Computed values

Formula & Symmetry & System & Theory & Remark & Result \\
\hline
tungsten disilicide (WSi$_{2}$) & No. 139 & Ga in solid solution, chemical potentials bounded by the elemental phases or spontaneous vacancy formation, competing compounds not considered & optB86b-vdW on r2SCAN geometries & the same calculation in r2SCAN missed its lab check; may not be converged with the cell's size; this route is in doubt & equilibrium activation energy Q for diffusion via Si vacancies in the W-rich limit, measured from its lowest-energy site 2.24 eV; equilibrium activation energy for diffusion by the Si vacancy mechanism, relative to its most stable site (Si-rich limit) 2.71 eV \\
nickel disilicide (NiSi$_{2}$) & No. 225 & Ir in solid solution, chemical potentials bounded by the elemental phases or spontaneous vacancy formation, competing compounds not considered & PBEsol on r2SCAN geometries & the same calculation in r2SCAN missed its lab check; may not be converged with the cell's size; this route is in doubt & equilibrium activation energy Q for diffusion via Si vacancies in the Ni-rich limit, measured from its lowest-energy site 1.63 eV; equilibrium activation energy for diffusion by the Si vacancy mechanism, relative to its most stable site (Si-rich limit) 3.69 eV \\